compound & space group & theory & remark & result \\
\hline
orthorhombic La4Co3Ni & Pmm2, orthorhombic & r²SCAN & - & average Bader volume of La 26.9 Å3; average Bader volume of Co 22.0 Å3; average Bader volume of Ni 22.2 Å3 \\
V3Mo7 & C2/m & r²SCAN & - & reflectance at a wavelength of 450 nm 57 %; reflectance at a wavelength of 550 nm 60 %; reflectance at a wavelength of 633 nm 60 %; reflectance at a wavelength of 650 nm 60 % \\
orthorhombic LaWC2 & Pnma, orthorhombic & r²SCAN & - & minimum tungsten–carbon bond distance d_min 1.95 Å; minimum lanthanum–carbon bond distance d_min 2.59 Å \\
monoclinic Mg8Pd2Ga & Cm, monoclinic & r²SCAN & - & ε_1 at 633 nm -19; imaginary relative permittivity (2nk) at 633 nm 22 \\
tetragonal Ba2Pt4InAs3 & P-4m2, tetragonal & r²SCAN & - & calculated E_gap 0.00 eV \\
tetragonal Sr2Ni3CuSn4 & P-4m2, tetragonal & r²SCAN & - & average Bader volume of Sr 18.7 Å3; average Bader volume of Ni 18.1 Å3; average Bader volume of Cu 17.3 Å3; average Bader volume of Sn 25.2 Å3 \\
orthorhombic PuOCl2 & Immm, orthorhombic & r²SCAN+rVV10 & - & valence band edge splitting ΔE_v between spin channels 1.43 eV; E_CBM(opposite spin) − E_CBM 1.35 eV \\
monoclinic sodium aluminum molybdate & C2/c, monoclinic & r²SCAN & - & minimum molybdenum–oxygen bond distance d_min 1.72 Å; minimum aluminum–oxygen bond distance d_min 1.88 Å; minimum sodium–oxygen bond distance d_min 2.37 Å \\
tetragonal Ba2Cu3ScO6 & P4/mmm, tetragonal & r²SCAN+U & - & 2p-projected electron count per O site in the occupied bands 5.2; occupied O 2p band center relative to the valence band maximum -2.84 eV \\
tetragonal NbRu5Ga4 & P4/mmm, tetragonal & r²SCAN & metallic, and in good metals electrons carry most of the heat & Pugh's ductility index (B/G) 2.17; longitudinal wave velocity 5.96 km s⁻¹; transverse acoustic velocity 3.18 km s⁻¹; v_m 3.56 km s⁻¹; T_D 439 K; κ_L,min 1.2 W/mK \\
triclinic CaBi6O4(AsO4)4 & P-1, triclinic & r²SCAN+SOC & - & spin splitting ΔE_VB 0.00 meV; linear-in-k valence-band spin-splitting parameter 0.00 eV Å; spin-orbit-induced spin splitting in the conduction band 0.00 meV; spin-splitting strength α in the conduction band 0.00 eV Å \\
tetragonal HfTa2N & P4/nmm, tetragonal & r²SCAN & - & interband contribution to ε_2 at 0.5 eV 59; interband contribution to ε_2 at 0.75 eV 47; interband contribution to ε_2 at 1 eV 39; interband contribution to ε_2 at 1.25 eV 45; interband contribution to ε_2 at 1.5 eV 31; interband contribution to ε_2 at 2 eV 13 \\
MnTi4S8 & C2/m & HSE06 & - & calculated E_gap 0.00 eV \\
orthorhombic Sr4Ag3Au & Pmm2, orthorhombic & r²SCAN & - & cell volume per atom 31.0 Å³/atom \\
triclinic C8H9CuN5O3S & P-1, triclinic & r²SCAN+rVV10 & - & electron effective mass 24.00 mₑ \\
monoclinic Ba2UNbO6 & C2/m, monoclinic & r²SCAN+U & - & U atomic magnetic moment μ(U) 1.71 μ_B; Nb atomic magnetic moment μ(Nb) 0.42 μ_B \\
Sc4Bi3Te & Cmmm & r²SCAN+rVV10 & - & interband contribution to ε_2 at 0.5 eV 7.4; interband contribution to ε_2 at 0.75 eV 9.1; interband contribution to ε_2 at 1 eV 10; interband contribution to ε_2 at 1.25 eV 11; interband contribution to ε_2 at 1.5 eV 12; interband contribution to ε_2 at 2 eV 14 \\
CaZn10Al2 & Fmmm & r²SCAN & - & cell volume per atom 15.7 Å³/atom \\
monoclinic K2BeO2 & P2_1/c, monoclinic & r²SCAN shifted to the HSE06 gap & - & optical absorption edge at 1 μm⁻¹ (direct transitions only) 5.07 eV; calculated absorption onset energy minus bandgap 0.44 eV; optical absorption edge at 10 μm⁻¹ (direct transitions only) 6.72 eV; direct optical absorption coefficient α at λ = 589 nm 0.00 per μm; ideal solar conversion efficiency of a 0.5 micron thick PV cell without phonon-assisted absorption 0.0 % \\
triclinic Ag2Au7Zn2 & P-1, triclinic & r²SCAN & - & DOS at E_F with SOC 0.27 per eV per atom \\
VNi12Cu3 & P4/mmm & r²SCAN & - & vanadium electric field gradient (V_zz) -0.22 ×10²¹ V/m²; EFG asymmetry parameter η at the V site 0.00; size of the V NMR quadrupolar coupling C_Q 0.276 MHz; highest V NQR frequency 0.059 MHz \\
orthorhombic LaSiP3 & Pna2_1, orthorhombic & HSE06 & - & calculated E_gap 1.11 eV \\
tetragonal Ba3VO5 & P4/ncc, tetragonal & r²SCAN+U shifted to the HSE06 gap & - & long-wavelength refractive index 1.93; ε_∞ 3.73; refractive index n (λ = 589 nm) 1.97; Δn (long-wavelength limit) 0.026; double refraction for 589 nm light 0.023; optical absorption edge at 1 μm⁻¹ (direct transitions only) 3.51 eV \\
Na2Yb2B2TeO10 & P21/c & r²SCAN & - & hull distance 0.0 meV per atom; crystal binding energy relative to isolated atoms 5.41 eV atom⁻¹; ρ 5.83 g/cc; ΔH_f (incl. SOC) -2.519 eV atom⁻¹ \\
tetragonal ScPd5Ga & P4/mmm, tetragonal & r²SCAN & - & unscreened free-electron (Drude) plasma energy 4.45 eV; lowest unscreened intraband plasma energy over electric-field directions 4.39 eV; energy of the lowest plasmon mode 9.13 eV; solar absorptance of an opaque sample 46 %; visible transmittance T_vis at a film thickness of 10 nm 15 %; hyperbolic bandwidth 0.00 eV \\
Rb2Tl2Te2Se & C2/m & r²SCAN+rVV10 & - & rubidium electric field gradient (V_zz) 4.73 ×10²¹ V/m²; EFG asymmetry parameter η at the Rb site 0.02; size of the Rb NMR quadrupolar coupling C_Q 15.3 MHz; highest Rb NQR frequency 7.64 MHz; thallium electric field gradient (V_zz) -16.4 ×10²¹ V/m²; EFG asymmetry parameter η at the Tl site 0.92 \\
Sr2PdInO6 & P21/c & HSE06 & - & magnitude of the largest Pd magnetic moment within atomic spheres 0.34 μ_B; magnitude of the largest O magnetic moment within atomic spheres 0.12 μ_B \\
orthorhombic Sr2MnInS5 & Cmc2_1, orthorhombic & r²SCAN & - & mean Bader charge on strontium atoms 1.55 e; mean Bader charge on manganese atoms 1.32 e; mean Bader charge on indium atoms 1.33 e; mean Bader charge on sulfur atoms -1.15 e \\
Y3Ir2Si2 & Cmcm & r²SCAN & - & average Bader volume of Y 15.6 Å3; average Bader volume of Ir 29.1 Å3; average Bader volume of Si 17.3 Å3 \\
triclinic C8H16F4O2Te & P-1, triclinic & r²SCAN+rVV10 & - & minimum carbon–hydrogen bond distance d_min 1.09 Å; minimum carbon–oxygen bond distance d_min 1.44 Å; minimum tellurium–fluorine bond distance d_min 1.88 Å \\
triclinic C6H13Cl2NO2PtS & P-1, triclinic & r²SCAN+SOC & - & spin splitting ΔE_VB 0.00 meV; linear-in-k valence-band spin-splitting parameter 0.00 eV Å; spin-orbit-induced spin splitting in the conduction band 0.00 meV; spin-splitting strength α in the conduction band 0.00 eV Å \\
rhombohedral CuNi2Co3S8 & R3m, rhombohedral & r²SCAN & - & mean Bader charge on copper atoms 0.60 e; mean Bader charge on nickel atoms 0.64 e; mean Bader charge on cobalt atoms 0.78 e; mean Bader charge on sulfur atoms -0.53 e \\